At the DFT-LDA level, polar orthorhombic (Pca21) HfO2 with Ca on 3.12% of the cation sites, compensating vacancies on 1.56% of the O sites and uncompensated vacancies on 3.12% of the O sites (stress-free, one quasi-random Hf31CaO61 cell) (remark: not checked against measurements) shows a Hill bulk modulus of 223 GPa and a Hill shear modulus of 107 GPa.
According to LAK with a full core hole on r2SCAN geometries, an O atom (neighbours Ga at 2.08 Å (which has 5 O), In at 2.14 Å (6 O), In at 2.19 Å (6 O), In at 2.22 Å (6 O)) in a-In-Ga-O (cation ratio In:Ga = 2:1) (defect-free, quenched sample 6, 1 eV broadening, energy scale calibrated to ZnO's measured peak) (remark: not checked against measurements; a learned potential made the glass) has a peak cross-section of the O K-edge absorption (1st of 2 peaks) of 1.32 Mb and a peak cross-section of the O K-edge absorption (2nd of 2 peaks) of 0.79 Mb.
At the rev-vdW-DF2 level, the reaction Al(EtCp)Cl2* → AlCl2* + (EtCp)* on Al/Co-terminated CoAl(110) (remark: this method missed its lab check; an adsorbate's ring lies on the surface, and has nearly left its metal; the program warned about an electronic state) shows an activation barrier from the adsorbed reactant of 0.59 eV.
At the DD-PBE0 on HSE06 geometries level, a titanium–hydrogen defect pair (Ti_Hf–H_i) in HZO (Pc) (polar orthorhombic phase, Hf and Zr in alternate (001) planes, charge 0, spin 1/2, about C1 symmetry, nucleus: Hf with 7 O at 2.02 to 2.26 Å, 3.99 Å from the atom with the most spin) shows a net spin on the atom (in its Voronoi cell) of 0.001 electrons.
According to r2SCAN + T-matrix and Boltzmann transport, tungsten substituting for silicon in 3C-silicon carbide (neutral, 2 unpaired electrons, 1e20 defects/cm³, 300 K, relaxation-time approximation) (remark: this method missed its lab check; leaves out scattering by the defect's spin or reorientation) has a phonon frequency (below which 50% of the heat is carried) of 6.2 THz and a phonon mean free path (below which 50% of the heat is carried) of 110 nm.
According to r2SCAN on HSE06 geometries, an indium–sulfur defect pair (In_Ga–S_O) in β-gallium oxide (charge +1, spin 1/2, on the O site with 3 Ga at a mean 1.91 Å and the Ga site with 6 O at a mean 2.00 Å, about C1 symmetry, nucleus: S with 2 Ga at 2.23 to 2.34 Å, 1 O at 2.39 Å and 1 In at 2.53 Å, part of the defect and with the most spin) (remark: this charge is never the stable one; the isotropic part lacks core polarization) has an isotropic ³³S hyperfine coupling a of 118 MHz and an axial ³³S hyperfine coupling b (A∥ = a + 2b) of 45.4 MHz.
At the RPBE//rev-vdW-DF2 level, the dissociation of adsorbed CH3CH(CH3)OH into CH3C(CH3)OH* and H* on Ru(0001) bearing 1.3 2,3-dimethyl-1,3-butadiene per nm² (1.59 nm² cell, dmbd: 2,3-dimethylbutadiene) (remark: any barrier to entering the layer is left out) shows an energy of the transition state relative to the gas-phase reactant of 1.30 eV.
According to rev-vdW-DF2//r2SCAN+rVV10, clean GaAs(110) with adsorbed Si2H6 (coverage 0.74 per nm², intact) (remark: the same calculation in r2SCAN+rVV10 missed its lab check) has an adsorption energy (negative if bound) of -0.52 eV.
According to r2SCAN molecular dynamics, the recoil ejection of GaF2 from the surface of reconstructed amorphous InGaZnO4 with OH, plus 6.9 HF per nm² (kick along the outward normal to the group GaF2 as a whole, which has 2 Ga-O bonds to the surface and whose Ga lies 1.08 Å below the highest atom, 1.16 nm² cell at 0 K) (remark: not checked against measurements; a learned potential made the glass; the threshold for a recoil of one of its atoms alone could be quite different) has a threshold recoil energy of 11.5 eV and a ratio of the threshold recoil energy to the frozen-atom removal energy of 1.65.
According to r2SCAN+rVV10//rev-vdW-DF2, Al(CH3)2Cl* → Al(CH3)2* + Cl* on Al/Ni-terminated NiAl(110) with 3.0 Me-amd per nm² (1.64 nm² cell, Me-amd: N,N'-dimethylacetamidinate) (remark: the same calculation in rev-vdW-DF2 missed its lab check on clean surfaces' barriers; it binds differently on the clean surface; the clean surface's cell may differ in width) has an energy of the transition state less that on the clean surface, both relative to the gas of 1.35 eV.
According to rev-vdW-DF2, an adsorbed Rh monomer on the clean (001) surface of beta-Mo2N (remark: the same calculation in r2SCAN+rVV10 missed its lab check on barriers) has a hopping diffusion barrier in the easiest direction of 1.074 eV and a hopping diffusion barrier in the second easiest direction of 1.125 eV.
According to optB88-vdW on rev-vdW-DF2 geometries, an ordered monolayer of the thiol C4H10S (R-SH → RS* + ½ H2, R = butyl) on bare Cu(110) (remark: not checked against measurements; without the metal adatoms that real thiolates bind; a thicker slab binds a little more weakly; a small difference, which magnifies errors) has a reaction energy per added molecule (on going from 3.72 to 4.46 per nm², negative if favourable) of -2.6 eV and a reaction energy per added molecule (on going from 4.46 to 5.58 per nm², negative if favourable) of -1.8 eV.
According to r2SCAN+rVV10, the reaction Si-O + HCl → Si-Cl + H-O of one molecule with one Si-O bond in SiO2 (amorphous, ordinary density, from bond switching) (at one 1.63 Å bond picked for a low product, with the attacked Si bonded to 4 O, and the leaving O to 2 Si at an angle of 130° to the bond) (remark: barely checked against measurements; the glass is a bond-switching model; probably about 0.2 eV too low, to judge by coupled cluster on molecules) has a transition-state energy (relative to the free gas and the empty glass) of 0.77 eV and an activation barrier (from the molecule's lowest state beside the bond) of 1.10 eV.
According to DFT (r2SCAN), an O atom (of a hydroxyl; neighbours Ga at 1.90 Å (which has 4 O), Ga at 1.94 Å (4 O); H at 0.979 Å; 0.98 Å from the defect) at interstitial H (charge +1; as a hydroxyl; nearest metals Ga at 2.4 Å, Ga at 2.4 Å, Ga at 3.0 Å, Ga at 3.1 Å and In at 3.4 Å) in a-In-Ga-O (cation ratio In:Ga = 1:2) (remark: not checked against measurements; a learned potential made the glass; without the cell's charged background, about 0.2 eV higher per unit of positive charge; with the core hole its sign may differ) has an initial-state O 1s binding-energy shift (relative to its element's mean in the defect-free film) of 1.65 eV and an initial-state O 1s binding-energy shift (relative to the same atom without the defect) of 2.47 eV.
According to r2SCAN ΔSCF on r2SCAN+rVV10 geometries, a Cl atom (bonded to O of the surface) of reacted Cl2 (split into Cl (on O) and Cl (on In)) on clean bixbyite In2O3(111) surface (coverage 0.56 per nm²) (remark: its lab check passed, but had no case like this; other products may be lower; less sure, as electrons probably drifted into a level that the hole pulls down) has a core-level Cl 2p3/2 binding energy (from the vacuum level of the adsorbate-free surface, calibrated to one measured line) of 205.44 eV.
At the rev-vdW-DF2 level, the reaction Mo(cyclo[CCHCHCHCH])(Cp)* → Mo(Cp)* + cyclo[CCHCHCHCH]* on Mo(111) (remark: this method puts whole depositions too far uphill; an adsorbate's ring lies on the surface, and has nearly left its metal) shows a reaction energy (each species adsorbed separately) of -0.33 eV.
At the DFT (r2SCAN) level, a Ga atom (bonded to 5 O; 3.59 Å from the defect) at an O vacancy holding one H (charge -1; as H on metal; the missing O was bonded to 2 Ga and 1 Zn; nearest metals Ga at 1.6 Å, Zn at 1.8 Å, Ga at 3.1 Å, Zn at 3.4 Å and Ga at 3.5 Å) in amorphous Ga-Zn oxide (Ga:Zn = 2:1) (remark: such values missed their lab check; a learned potential made the glass; metals trap two of the electrons) shows a quadrupole coupling C_Q of ⁷¹Ga of 12.5 MHz and a field-gradient asymmetry η of 0.45.
According to PBEsol on rescaled r2SCAN geometries, C trapped at a vacancy of N in Ta4N3 (I4/mmm) (the lowest of the inequivalent N sites, C next to 6 Ta, including the vacancy's formation, C taken from CH4 with release of H2, removed N referred to the pure element) (remark: not checked against measurements) has a solution energy (without zero-point energy) of 2.21 eV and a solution energy (with zero-point energy from r2SCAN) of 1.69 eV.
At the DD-r2SCAN level, a lutetium–tungsten defect pair (Lu_Hf–W_Hf) in baddeleyite-type hafnium oxide (in its lowest form at each charge) (remark: the supercell may bias an open shell's anisotropy; not checked against measurements) shows a slope of the formation energy with tensile biaxial strain in the (001) plane (charge -1, Fermi level at the valence band top) of -78 meV/% and a slope of the formation energy with tensile strain under uniaxial stress along [100] (charge -1, Fermi level at the valence band top) of -68 meV/%.
At the optB88-vdW on rev-vdW-DF2 geometries level, an ordered monolayer of the phosphonic acid C8H19O3P (R-PO(OH)2 → RPO3H* + ½ H2, R = octyl) on bare Al(111) surface (4.84 molecules per nm², 1 per cell) (remark: not checked against measurements; a thicker slab binds a little more weakly) shows a reaction energy per molecule (from the uncoated surface and the gas, negative if favourable) of -3.46 eV.
According to rev-vdW-DF2, the band of the scissor of NH2 bonded to Si (4 modes per cell) at the reacting site before the step N-H* + HfCl4 → N-HfCl3* + HCl on a-Si3N4 surface model with NH2 and NH terminations (areal densities of 4.3 and 4.3 nm⁻², respectively) (1.2 nm² cell) (remark: such values missed their lab check in r2SCAN+rVV10; one small patch, and a learned potential made the glass) has a harmonic wavenumber (intensity-weighted mean) of 1506 cm-1.
According to HSE06-D3(BJ)//r2SCAN+rVV10, the etch step *Al + *OH + HCl(g) + H2O(g) → *Al-Cl + H2O(g) + H2O(g) (HCl turning OH into H2O, with H2O as the proton's relay) on AlN(10-10) surface with one OH on every surface Al atom and one H on every surface N atom (0.93 nm² cell) (remark: the saddle covers only a later part of the step; the surface is metastable, as it has a lower form) has a calculated gap of the thin slab with its surface states (at the transition state) of 5.83 eV.
According to r2SCAN+rVV10, a C atom (in C5H7CuO2; bonded to O and 2 C, and to W of the surface) of the adsorbed product of the step Cu(acac)2 → Cu(acac)* + acac* on clean W(110) surface (coverage 0.88 per nm²) (remark: the product may have lower forms) has a bond length C-O of 1.44 Å, a shortest bond length C-C of 1.51 Å, a longest bond length C-C of 1.56 Å, a bond length C-W (to the surface) of 2.24 Å and a height above the adsorbate-free surface's top heavy atom of 2.1 Å.
According to DFT (PBEsol), the open step along [11-2] on the (111) surface of Co (Fm-3m) (unreconstructed, one layer high, from the vicinal (132) surface with terraces 4.9 Å wide, for the Co atom with 10 neighbours within 2.94 Å) has an outward displacement from the bulk site (normal to the vicinal surface) of 0.03 Å, a mean change in its bond lengths from the bulk of -0.3 %, a centre of its occupied d states (relative to the Fermi level) of -2.14 eV and an atomic magnetic moment of 1.67 μB.